formula; symmetry; case; functional; remark; result
baryte (BaO4S); -; neutral vacancy on the Ba sublattice (V_Ba), 48-atom cell, chemical potentials of the pure elements; PBEsol; -; defect formation energy 11.28 eV
monoclinic CaGaLiN2; P21/c, monoclinic; Co-for-Li substitution (Co_Li), doped with 25% cobalt; BLYP; -; "total spin moment m_s of the cell 2 Bohr magnetons; largest atomic spin magnetic moment 1.642 Bohr magnetons"
monoclinic Cl2I4Rb2Th; C2/m, monoclinic; neutral I-on-Cl antisite defect (I_Cl), 36 atoms per supercell; DD-PBE0; -; "computed largest E_g near the Fermi energy 5.346 eV; computed energy of the lowest unoccupied state relative to the highest occupied state 5.346 eV"
orthorhombic AlLa2Pt4Si3; C222, orthorhombic; neutral vacancy on the Pt sublattice (V_Pt) (site 3 of 3), 30 atoms per supercell; HSE06; -; density of states within about 0.4 eV of the Fermi energy 0.439 states/eV per atom
monoclinic Ga5N6Sc; C2/m, monoclinic; -; r2SCAN; -; average electron effective mass 0.38 mₑ
Ca3MgO4; Pmmm; neutral Mg interstitial, 32-atom cell; PBE0; -; "computed largest E_g near the Fermi energy 3.791 eV; computed energy of the lowest unoccupied state relative to the highest occupied state 1.768 eV"
monoclinic CoCuF6; C2/m, monoclinic; Cd-for-Cu substitution (Cd_Cu), 1/4 substitution; BEEF-vdW; doubtful: the cells may be in different spin or electronic states, so their differences needn't come from the stated change; total spin moment m_s of the cell 14.98 Bohr magnetons
Nb8Au; I4/mmm; (100) surface, 19.3 Å film; SOGGA; -; computed band gap E_g 0.00 eV
hexagonal CoGaY; P-62m, hexagonal; (10-10) surface, 17.9 Å thick film; SevenNet-0 (machine-learned potential); -; surface formation energy 1.23 J/m²
orthorhombic MoSTe; Imm2, orthorhombic; two-dimensional crystal, 2-layer; LDA; -; EA 4.26 eV
RbBeCl3; C2/m; neutral Cl interstitial, 30-atom cell; r2SCAN; -; "total spin moment m_s of the cell 1 Bohr magnetons; largest atomic spin magnetic moment 0.357 Bohr magnetons"
monoclinic BiPt2SbSe2; Pm, monoclinic; -; LDA; doubtful: the average over energy may be far from the value at the Fermi level itself, and can even change the other way; density of states within about 0.4 eV of the Fermi energy 0.439 states/eV per atom
rhombohedral In3Se2; R-3m, rhombohedral; -; MS-B86bl; -; density of states within about 0.4 eV of the Fermi energy 0.260 states/eV per atom
tetragonal Na3S4Ta; I-42m, tetragonal; -; PBEsol; -; elastic-constant Debye temperature T_D 158.6 K
monoclinic AuCoCu4Sn6; C2/m, monoclinic; (100) surface, 18.7 Å thick film; HSE12; -; computed band gap E_g 0.00 eV
Ra2CaSeO6; Fm-3m; neutral O vacancy, 40-atom cell, from the pure elements; r2SCAN; -; defect formation energy 3.17 eV